First-principles data

Na2MgSiTe4 [I-42m] by MACE-MPA-0 (machine-learned potential) => C11 23.48 GPa, C12 23.52 GPa, C13 13.05 GPa, C33 63.14 GPa, C44 8.08 GPa
CsLiAg2Te2 [P-3m1, #164] by SevenNet-0+D3(BJ) (machine-learned potential) (remark: doubtful: the cell is unstable against strain in DFT) => C11 37.68 GPa, C12 31.08 GPa, C13 15.76 GPa, C33 28.99 GPa, C44 4.51 GPa
NbCdGa2 [P4/mmm, #123] by PET-OMat-S (machine-learned potential) => C11 107.3 GPa, C12 107.6 GPa, C13 84.44 GPa, C33 141.5 GPa, C44 41.87 GPa
BiNbO4 [I4_1/a, #88] by PBEsol (remark: doubtful: the cell is unstable against strain in DFT) => C11 196.5 GPa, C12 136.2 GPa, C13 72.65 GPa, C33 163.2 GPa, C44 25.76 GPa